Relaxed structures from a DFT study of interstitial Ni at the P core of the 90° Shockley partial in GaP (F-43m)

They can include metastable forms and reference structures, such as a clean host or a free molecule. Learned potentials proposed many of the starting structures, and made any amorphous part.

The defect in the dipole's cell (Ga288NiP288, charge -3, net moment 1 μB), relaxed in r2SCAN:
577
Lattice="18.8726 -18.9398 0.0166 21.1277 18.9398 -0.0294 0 0 15.4207" pbc="T T T"
Ga 21.836 -15.373 0.011
P 21.746 -13.009 0.009
P 10.549 -9.883 0.008
P 17.266 -9.873 0.008
P 23.928 -9.825 0.008
Ga 19.499 -9.078 0.01
P 19.545 -6.715 0.015
P 26.182 -6.69 0.013
Ga 8.27 -5.876 0.012
Ga 15.098 -5.914 0.004
Ga 21.776 -5.913 0.017
Ga 28.406 -5.917 0.023
P 34.908 -3.711 0.004
P 15.226 -3.552 0.004
P 21.895 -3.554 0.024
P 28.501 -3.559 0.035
P 8.184 -3.513 0.012
Ga 17.498 -2.768 0.014
Ga 3.669 -2.748 0.008
Ga 24.128 -2.748 0.028
P 17.819 -0.418 0.016
P 24.36 -0.389 0.043
Ga 1.071 0.397 0.009
Ga 7.598 0.399 0.048
Ga 20.051 0.394 0.014
P 20.32 2.75 0.014
P 26.995 2.763 0.027
P 13.804 2.885 0
Ga 15.997 3.599 0.01
Ga 22.561 3.557 0.021
P 16.072 5.939 0.009
P 22.675 5.921 0.008
P 29.383 5.893 0.02
Ga 18.279 6.71 0.004
Ga 24.914 6.713 0.012
P 11.669 9.063 -0.008
P 18.304 9.058 -0.001
P 24.952 9.081 -0.002
Ga 13.889 9.802 0.013
Ga 20.51 9.863 -0.007
Ga 27.188 9.876 0.003
P 13.878 12.131 0.035
P 20.478 12.221 -0.018
P 27.168 12.245 -0.012
Ga 16.081 12.905 -0.005
Ga 22.687 13.023 -0.018
Ga 18.168 16.135 -0.023
Ga 30.74 -2.835 0.137
P 3.32 -0.394 0.065
Ga 26.588 0.419 0.057
Ga 29.301 3.505 0.051
Ga 13.378 0.587 0.245
P 31.35 -0.573 0.562
Ga 11.156 0.59 1.301
P 33.393 -0.628 1.697
P 11.774 -3.433 1.791
P 10.542 2.835 1.831
P 16.307 -16.186 1.918
Ga 18.519 -15.378 1.931
P 18.418 -13.016 1.931
P 25.039 -12.969 1.918
Ga 13.892 -12.276 1.93
Ga 20.636 -12.222 1.935
P 13.903 -9.882 1.928
P 20.615 -9.861 1.936
P 27.221 -9.843 1.923
Ga 16.147 -9.082 1.938
Ga 22.831 -9.055 1.939
Ga 29.442 -9.11 1.933
Ga 9.438 -9.039 1.941
P 29.444 -6.781 1.944
P 16.195 -6.707 1.945
P 22.872 -6.699 1.941
P 9.454 -6.637 1.933
Ga 18.444 -5.922 1.946
Ga 25.095 -5.907 1.94
Ga 11.712 -5.823 1.872
P 25.202 -3.551 1.945
P 4.838 -3.52 1.943
Ga 33.805 -2.932 1.916
Ga 14.124 -2.706 1.911
P 27.706 -0.416 1.922
Ga 37.824 0.399 1.908
P 17.032 2.747 1.937
P 4.069 2.771 1.92
Ga 32.805 3.395 1.896
Ga 19.246 3.544 1.944
Ga 6.236 3.623 1.892
Ga 12.706 3.674 1.905
P 32.779 5.816 1.901
P 19.358 5.905 1.933
P 26.028 5.924 1.945
P 12.758 6 1.929
Ga 14.978 6.709 1.936
Ga 21.576 6.712 1.935
Ga 8.366 6.76 1.879
P 14.992 9.045 1.942
P 21.617 9.076 1.924
P 28.325 9.081 1.932
Ga 17.2 9.821 1.933
Ga 23.84 9.88 1.924
P 17.179 12.162 1.931
P 23.82 12.245 1.913
Ga 19.365 12.992 1.915
Ga 26.046 13.055 1.917
P 19.276 15.345 1.904
Ga 21.455 16.166 1.902
P 21.168 18.528 1.914
Ga 31.661 -6.069 1.999
P 18.569 -3.558 1.956
Ga 20.82 -2.755 1.955
Ga 27.432 -2.773 1.954
Ga 7.068 -2.677 1.977
P 14.626 -0.389 1.986
P 21.078 -0.398 1.968
Ga 4.462 0.415 1.977
Ga 16.823 0.384 1.967
Ga 23.321 0.413 1.975
P 30.456 2.673 1.976
P 23.654 2.767 1.955
Ga 25.932 3.551 1.976
Ga 28.291 6.689 1.961
P 31.65 -3.76 2.071
P 6.748 -0.321 2.1
Ga 29.97 0.334 2.198
P 11.309 -0.351 3.525
Ga 34.373 0.343 3.661
Ga 12.788 -9.039 3.849
P 12.814 -6.642 3.833
Ga 10.758 -2.645 3.77
P 36.678 -0.422 3.768
Ga 1.106 0.408 3.849
P 34.041 2.705 3.805
P 13.73 2.762 3.821
P 7.275 2.898 3.842
Ga 36.277 3.53 3.811
Ga 9.471 3.67 3.775
P 9.463 6.008 3.801
Ga 31.668 6.657 3.838
P 20.476 12.207 3.841
P 27.223 12.303 3.839
Ga 22.682 13.014 3.839
P 22.581 15.372 3.83
Ga 18.157 16.161 3.816
P 19.644 -16.173 3.86
Ga 21.847 -15.371 3.867
P 15.059 -13.037 3.854
P 21.743 -13.013 3.863
Ga 17.29 -12.238 3.859
Ga 23.947 -12.213 3.86
P 10.556 -9.876 3.864
P 17.277 -9.87 3.861
P 23.916 -9.861 3.864
Ga 19.508 -9.076 3.864
Ga 26.125 -9.081 3.857
P 19.557 -6.714 3.867
P 26.136 -6.743 3.869
Ga 28.354 -6.017 3.869
Ga 15.081 -5.883 3.871
Ga 21.787 -5.908 3.869
Ga 8.343 -5.773 3.866
P 28.379 -3.701 3.878
P 21.914 -3.551 3.872
P 34.885 -3.65 3.859
P 15.176 -3.512 3.884
P 8.366 -3.357 3.872
Ga 3.653 -2.755 3.861
Ga 17.469 -2.751 3.882
Ga 24.15 -2.746 3.877
P 3.329 -0.396 3.866
P 17.791 -0.401 3.942
P 24.423 -0.393 3.875
Ga 13.517 0.383 3.895
Ga 20.036 0.396 3.914
Ga 26.69 0.356 3.892
P 27.061 2.723 3.891
P 20.325 2.753 3.874
Ga 29.397 3.442 3.935
Ga 15.941 3.532 3.857
Ga 22.565 3.562 3.879
P 16.043 5.889 3.859
P 22.682 5.93 3.863
P 29.415 5.851 3.893
Ga 18.257 6.677 3.859
Ga 24.922 6.73 3.865
Ga 11.669 6.758 3.854
P 18.296 9.03 3.854
P 11.667 9.09 3.86
P 24.972 9.105 3.851
Ga 13.895 9.801 3.877
Ga 20.501 9.849 3.851
Ga 27.214 9.915 3.85
P 13.888 12.127 3.901
Ga 16.071 12.945 3.853
Ga 30.553 -2.901 3.973
Ga 7.735 0.593 4.099
P 30.114 -0.632 4.356
Ga 9.949 0.586 5.168
P 27.848 -0.496 5.728
P 33.544 -0.469 5.651
Ga 37.767 0.391 5.703
P 10.514 2.833 5.686
Ga 8.37 6.753 5.745
P 19.27 15.36 5.746
P 21.159 18.541 5.739
P 16.296 -16.186 5.777
Ga 18.516 -15.385 5.788
P 18.416 -13.02 5.791
P 25.037 -12.967 5.801
Ga 13.932 -12.234 5.782
Ga 20.634 -12.227 5.793
P 13.922 -9.854 5.775
P 20.611 -9.864 5.794
P 27.225 -9.843 5.784
Ga 16.164 -9.07 5.787
Ga 22.826 -9.06 5.79
Ga 29.442 -9.09 5.805
Ga 9.438 -9.037 5.79
P 29.442 -6.756 5.812
P 16.21 -6.703 5.786
P 22.864 -6.706 5.799
P 9.452 -6.638 5.793
Ga 31.658 -6.032 5.835
Ga 18.458 -5.919 5.794
Ga 25.085 -5.919 5.799
Ga 11.709 -5.825 5.78
P 18.588 -3.56 5.795
P 25.182 -3.571 5.811
P 4.818 -3.544 5.78
P 11.76 -3.433 5.78
Ga 20.84 -2.756 5.801
Ga 27.395 -2.784 5.792
Ga 33.769 -2.835 5.757
Ga 7.034 -2.693 5.782
Ga 14.08 -2.685 5.832
P 21.144 -0.404 5.812
Ga 4.313 0.409 5.823
Ga 23.388 0.407 5.812
P 17.004 2.745 5.794
P 4.061 2.776 5.785
P 23.669 2.767 5.799
Ga 19.231 3.535 5.792
Ga 25.945 3.547 5.796
Ga 32.904 3.503 5.773
Ga 6.238 3.625 5.791
Ga 12.716 3.583 5.756
P 12.746 5.937 5.77
P 19.35 5.897 5.787
P 26.032 5.923 5.788
P 32.832 5.887 5.765
Ga 14.964 6.68 5.787
Ga 21.569 6.707 5.784
Ga 28.29 6.7 5.792
P 14.991 9.02 5.794
P 21.614 9.069 5.777
P 28.324 9.088 5.777
Ga 17.197 9.812 5.777
Ga 23.835 9.872 5.774
P 17.18 12.158 5.766
P 23.814 12.234 5.765
Ga 19.364 13 5.763
Ga 26.036 13.04 5.759
Ga 21.454 16.177 5.754
P 31.635 -3.702 5.874
P 6.497 -0.377 5.858
Ga 16.654 0.394 5.856
P 30.67 2.663 5.864
P 14.363 -0.331 5.956
Ga 31.357 0.343 6.047
P 9.801 -0.37 7.373
Ga 10.409 -2.665 7.619
Ga 34.575 0.346 7.559
Ga 9.488 3.64 7.63
P 19.635 -16.174 7.722
Ga 21.837 -15.371 7.725
P 15.063 -13.026 7.716
P 21.745 -13.007 7.722
Ga 17.293 -12.231 7.721
Ga 23.941 -12.175 7.717
P 10.555 -9.868 7.721
P 17.275 -9.862 7.721
P 23.926 -9.826 7.72
Ga 12.797 -9.063 7.707
Ga 19.507 -9.072 7.723
Ga 26.143 -9.046 7.712
P 12.842 -6.681 7.688
P 19.552 -6.709 7.728
P 26.175 -6.696 7.726
Ga 8.271 -5.875 7.721
Ga 15.102 -5.909 7.716
Ga 21.784 -5.909 7.729
Ga 28.396 -5.925 7.741
P 34.879 -3.67 7.663
P 28.456 -3.57 7.743
P 8.185 -3.512 7.723
P 15.228 -3.548 7.715
P 21.908 -3.549 7.736
Ga 17.5 -2.765 7.724
Ga 3.675 -2.746 7.719
Ga 24.144 -2.74 7.735
P 17.818 -0.416 7.724
P 24.461 -0.392 7.731
P 36.788 -0.431 7.661
Ga 1.081 0.402 7.725
Ga 20.051 0.394 7.716
Ga 26.769 0.361 7.663
P 27.069 2.733 7.706
P 34.067 2.693 7.696
P 7.328 2.785 7.697
P 20.318 2.75 7.718
P 13.801 2.885 7.711
Ga 29.388 3.456 7.736
Ga 36.287 3.543 7.692
Ga 15.994 3.599 7.721
Ga 22.559 3.558 7.715
P 16.071 5.938 7.719
P 22.672 5.923 7.711
P 29.412 5.864 7.706
P 9.458 5.981 7.667
Ga 11.668 6.729 7.696
Ga 18.278 6.706 7.712
Ga 24.911 6.716 7.707
Ga 31.664 6.668 7.693
P 11.667 9.067 7.708
P 18.308 9.052 7.705
P 24.952 9.084 7.702
Ga 13.891 9.794 7.718
Ga 20.511 9.863 7.702
Ga 27.186 9.885 7.697
P 13.88 12.125 7.732
P 20.484 12.22 7.691
P 27.168 12.251 7.692
Ga 16.072 12.928 7.682
Ga 22.692 13.024 7.692
P 22.594 15.383 7.681
Ga 18.156 16.14 7.673
P 3.326 -0.392 7.778
Ga 7.601 0.4 7.761
Ga 30.691 -2.892 7.861
Ga 13.376 0.587 7.956
P 31.293 -0.595 8.283
Ga 11.156 0.59 9.014
P 33.343 -0.638 9.286
P 11.775 -3.432 9.502
P 10.542 2.835 9.542
P 16.305 -16.189 9.645
P 18.417 -13.017 9.649
P 25.039 -12.968 9.63
Ga 13.895 -12.273 9.644
Ga 20.636 -12.221 9.65
P 13.904 -9.88 9.642
P 20.616 -9.86 9.649
P 27.22 -9.84 9.636
P 9.454 -6.633 9.645
Ga 11.713 -5.821 9.585
Ga 33.781 -2.953 9.591
Ga 14.125 -2.705 9.622
Ga 23.34 0.409 9.63
Ga 37.793 0.392 9.604
P 17.031 2.748 9.646
P 4.07 2.771 9.634
P 23.656 2.766 9.638
Ga 32.8 3.407 9.621
Ga 19.246 3.545 9.65
Ga 25.933 3.548 9.623
Ga 6.237 3.624 9.604
Ga 12.706 3.673 9.616
P 32.781 5.824 9.616
P 19.358 5.905 9.642
P 26.028 5.925 9.629
P 12.758 5.999 9.64
Ga 14.978 6.708 9.645
Ga 21.576 6.712 9.64
Ga 28.282 6.714 9.619
Ga 8.365 6.762 9.592
P 14.992 9.043 9.649
P 21.617 9.076 9.633
P 28.322 9.098 9.619
Ga 17.2 9.819 9.629
Ga 23.841 9.879 9.63
P 17.178 12.161 9.611
P 23.821 12.244 9.623
Ga 19.363 12.992 9.617
Ga 26.047 13.054 9.626
P 19.271 15.347 9.598
Ga 21.451 16.167 9.604
P 21.148 18.528 9.609
Ga 18.519 -15.378 9.652
Ga 16.148 -9.081 9.65
Ga 22.833 -9.052 9.652
Ga 29.438 -9.105 9.652
Ga 9.439 -9.034 9.652
P 29.438 -6.773 9.665
P 16.196 -6.706 9.657
P 22.877 -6.696 9.655
Ga 31.663 -6.095 9.696
Ga 18.445 -5.921 9.656
Ga 25.1 -5.899 9.655
P 18.572 -3.557 9.666
P 4.839 -3.521 9.654
P 25.211 -3.542 9.661
Ga 20.825 -2.754 9.66
Ga 27.441 -2.756 9.683
Ga 7.069 -2.677 9.689
P 14.626 -0.389 9.696
P 21.089 -0.398 9.66
P 27.746 -0.402 9.665
Ga 4.464 0.416 9.691
Ga 16.822 0.385 9.675
P 30.449 2.708 9.714
P 31.642 -3.791 9.767
P 6.749 -0.321 9.812
Ga 29.981 0.385 9.979
P 11.31 -0.35 11.237
P 36.642 -0.436 11.447
Ga 34.282 0.28 11.393
P 12.813 -6.645 11.546
P 34.897 -3.689 11.52
Ga 10.758 -2.644 11.482
Ga 26.611 0.423 11.536
P 33.986 2.643 11.526
P 13.733 2.762 11.531
Ga 36.234 3.495 11.536
Ga 9.472 3.669 11.486
P 9.463 6.007 11.512
P 20.471 12.208 11.548
P 27.223 12.301 11.548
Ga 16.076 12.919 11.537
Ga 22.679 13.013 11.547
P 22.573 15.371 11.537
Ga 18.153 16.156 11.51
P 19.645 -16.175 11.574
Ga 21.848 -15.37 11.58
P 15.036 -13.066 11.569
P 21.746 -13.01 11.576
Ga 17.271 -12.254 11.574
Ga 23.95 -12.205 11.572
P 10.554 -9.879 11.577
P 17.268 -9.883 11.573
P 23.925 -9.849 11.576
Ga 19.501 -9.083 11.576
Ga 26.136 -9.06 11.57
Ga 12.784 -9.044 11.563
P 19.553 -6.719 11.578
P 26.159 -6.714 11.583
Ga 28.378 -5.96 11.596
Ga 15.079 -5.886 11.582
Ga 21.784 -5.91 11.58
Ga 8.342 -5.772 11.578
P 21.912 -3.551 11.583
P 28.436 -3.62 11.609
P 15.176 -3.514 11.594
P 8.366 -3.357 11.584
Ga 3.648 -2.758 11.57
Ga 17.468 -2.752 11.59
Ga 24.148 -2.745 11.585
P 3.318 -0.399 11.572
P 17.794 -0.402 11.646
P 24.38 -0.386 11.565
Ga 1.089 0.402 11.551
Ga 13.519 0.383 11.605
Ga 20.04 0.396 11.608
P 20.327 2.753 11.577
P 27.006 2.773 11.574
P 7.276 2.897 11.553
Ga 15.944 3.534 11.568
Ga 22.568 3.56 11.57
Ga 29.296 3.58 11.595
P 16.044 5.891 11.57
P 22.684 5.928 11.566
P 29.377 5.944 11.565
Ga 18.258 6.681 11.568
Ga 24.925 6.727 11.56
Ga 31.658 6.653 11.555
Ga 11.669 6.756 11.565
P 18.293 9.035 11.559
P 11.668 9.087 11.57
P 24.972 9.102 11.556
Ga 13.895 9.797 11.585
Ga 20.5 9.849 11.559
Ga 27.213 9.913 11.554
P 13.888 12.119 11.606
Ga 30.632 -2.845 11.684
P 31.018 -0.565 11.811
Ga 7.735 0.592 11.811
Ga 9.949 0.585 12.879
P 33.736 -0.627 13.437
Ga 37.735 0.367 13.406
P 10.516 2.832 13.396
P 21.143 18.537 13.442
P 16.281 -16.205 13.486
Ga 18.502 -15.395 13.496
P 18.409 -13.029 13.5
P 25.038 -12.967 13.511
Ga 13.873 -12.296 13.493
Ga 20.629 -12.23 13.503
P 13.897 -9.897 13.485
P 20.61 -9.866 13.504
P 27.227 -9.841 13.494
Ga 16.142 -9.095 13.497
Ga 22.827 -9.057 13.501
Ga 29.442 -9.088 13.513
Ga 9.437 -9.038 13.502
P 29.452 -6.755 13.521
P 16.199 -6.721 13.496
P 22.868 -6.7 13.509
P 9.451 -6.638 13.504
Ga 31.667 -6.026 13.546
Ga 18.447 -5.93 13.503
Ga 25.091 -5.906 13.511
Ga 11.708 -5.826 13.49
P 18.579 -3.568 13.504
P 25.193 -3.551 13.524
P 4.814 -3.549 13.49
P 11.761 -3.433 13.491
Ga 33.87 -2.931 13.478
Ga 20.83 -2.761 13.509
Ga 27.422 -2.779 13.533
Ga 7.029 -2.694 13.492
Ga 14.081 -2.685 13.542
P 21.122 -0.407 13.517
P 27.523 -0.413 13.52
Ga 4.306 0.406 13.529
Ga 23.353 0.416 13.511
Ga 29.655 0.417 13.506
P 17.01 2.746 13.504
P 30.356 2.715 13.513
P 4.063 2.774 13.494
P 23.647 2.772 13.508
Ga 32.751 3.317 13.48
Ga 19.238 3.536 13.502
Ga 6.239 3.625 13.501
Ga 12.718 3.581 13.466
Ga 25.909 3.566 13.508
P 32.764 5.773 13.474
P 12.748 5.935 13.479
P 19.353 5.9 13.497
P 26.021 5.936 13.499
Ga 14.964 6.684 13.499
Ga 21.575 6.704 13.495
Ga 28.274 6.721 13.508
Ga 8.37 6.755 13.454
P 14.989 9.024 13.508
P 21.614 9.067 13.487
P 28.318 9.102 13.491
Ga 17.196 9.814 13.486
Ga 23.837 9.867 13.485
P 17.174 12.158 13.474
P 23.811 12.23 13.475
Ga 19.357 12.999 13.472
Ga 26.035 13.033 13.472
P 19.26 15.358 13.452
Ga 21.444 16.175 13.461
P 31.685 -3.71 13.586
P 6.491 -0.378 13.566
Ga 16.66 0.394 13.565
P 14.368 -0.331 13.665
Ni 31.691 -0.336 13.943
P 9.799 -0.371 15.083
Ga 10.407 -2.666 15.328
Ga 9.488 3.639 15.34
P 19.634 -16.178 15.426
P 15.044 -13.046 15.421
Ga 17.277 -12.243 15.426
Ga 23.942 -12.175 15.426
Ga 12.789 -9.074 15.413
Ga 26.145 -9.042 15.42
P 12.839 -6.689 15.397
P 36.83 -0.441 15.404
Ga 34.603 0.304 15.35
P 34.027 2.638 15.393
P 7.329 2.784 15.406
Ga 36.245 3.52 15.386
P 9.458 5.98 15.376
Ga 31.651 6.647 15.398
Ga 11.67 6.727 15.403
P 22.587 15.382 15.391
